First-principles data

* bare Mo(110) slab, surface Mo atom (bonded to 10 Mo, and to N of the adsorbate; 0.1 Å above the adsorbate-free surface's top heavy atom; one of 3 alike) beside the adsorbed product of the step Hf(NMe2)4 → Hf(NMe2)3* + NMe2*, surface coverage 0.89 nm⁻²: PBEsol ΔSCF on r2SCAN+rVV10 geometries (remark: its lab check passed, but had no case like this; the product may have lower forms) core-level Mo 3d5/2 binding energy (from the Fermi level, calibrated to one measured line) 227.73 eV, core-level Mo 3d5/2 binding-energy shift (relative to the substrate's own line) -0.16 eV